{"formula": "AlRbO2", "sg": "I-42d", "xc": "MS1", "calculated bandgap energy [eV]": 4.63}